Calculated properties

| compound | symmetry | functional | result |
|---|---|---|---|
| AuSbTe | C2/c, #15 | DFT (r2SCAN) | formation energy ΔE_cp relative to the most competing phases -42 meV/atom |
| BaRhSn2Sb | I4mm | DFT (r2SCAN) | formation energy ΔE_cp relative to the most competing phases 17 meV/atom; N(E_F) 0.32 per eV per atom |
| Cu2NiMnO6 | R3, #146 | r2SCAN+U | formation energy ΔE_cp relative to the most competing phases 35 meV/atom |
| LiBF4 | P21, #4 | DFT (r2SCAN) | formation energy ΔE_cp relative to the most competing phases -79 meV/atom |
| Nb5Bi2 | I4/mmm, #139 | DFT (r2SCAN) | formation energy ΔE_cp relative to the most competing phases 27 meV/atom; N(E_F) 0.74 per eV per atom |
| HfReTc | Imma, #74 | DFT (r2SCAN) | formation energy ΔE_cp relative to the most competing phases 39 meV/atom; N(E_F) 1.01 per eV per atom |
| PdBr2F | Immm, #71 | r2SCAN+rVV10 | formation energy ΔE_cp relative to the most competing phases 5 meV/atom |
| LiCaBO3 | P63/m, #176 | DFT (r2SCAN) | formation energy ΔE_cp relative to the most competing phases 33 meV/atom |
| KAsF6 | R3m, #160 | r2SCAN+rVV10 | formation energy ΔE_cp relative to the most competing phases 40 meV/atom |
| IrPS | Pmn21, #31 | DFT (r2SCAN) | formation energy ΔE_cp relative to the most competing phases 36 meV/atom; cohesion energy 5.33 eV atom⁻¹ |
| Re4Tc | R-3m, #166 | DFT (r2SCAN) | formation energy ΔE_cp relative to the most competing phases 8 meV/atom; N(E_F) 0.85 per eV per atom |
| Yb3HgPbH2 | I4mm, #107 | DFT (r2SCAN) | formation energy ΔE_cp relative to the most competing phases 17 meV/atom; N(E_F) 0.64 per eV per atom |
| TaO(PO4) | P41, #76 | DFT (r2SCAN) | formation energy ΔE_cp relative to the most competing phases 45 meV/atom |
| CeNF | R-3m | r2SCAN+rVV10 | formation energy ΔE_cp relative to the most competing phases 13 meV/atom |
| NaAsTe2 | P21, #4 | r2SCAN+rVV10 | formation energy ΔE_cp relative to the most competing phases 37 meV/atom |
| AlZrF7 | Cmme, #67 | DFT (r2SCAN) | formation energy ΔE_cp relative to the most competing phases 38 meV/atom |
| InNb2S4 | R-3m, #166 | r2SCAN+rVV10 | formation energy ΔE_cp relative to the most competing phases 47 meV/atom; N(E_F) 0.48 per eV per atom |
| ThIr3 | Pm-3m | DFT (r2SCAN) | formation energy ΔE_cp relative to the most competing phases 121 meV/atom; N(E_F) 0.58 per eV per atom |
| Zr6TcAs2 | P-62m | DFT (r2SCAN) | formation energy ΔE_cp relative to the most competing phases 57 meV/atom; N(E_F) 0.94 per eV per atom |
| NaCuZrSe3 | Pnma, #62 | DFT (r2SCAN) | formation energy ΔE_cp relative to the most competing phases -25 meV/atom |
| PbHgMo2S4 | P3m1 | DFT (r2SCAN) | formation energy ΔE_cp relative to the most competing phases 52 meV/atom; N(E_F) 0.13 per eV per atom |
| TaRh2Zn | Fm-3m, #225 | DFT (r2SCAN) | formation energy ΔE_cp relative to the most competing phases 50 meV/atom; N(E_F) 0.67 per eV per atom |
| ordered BaMg0.5Cd1.5 | R-3m, #166 | r2SCAN+rVV10 | formation energy ΔE_cp relative to the most competing phases 36 meV/atom; N(E_F) 1.06 per eV per atom |
| LaAlH6 | R-3, #148 | DFT (r2SCAN) | formation energy ΔE_cp relative to the most competing phases -52 meV/atom |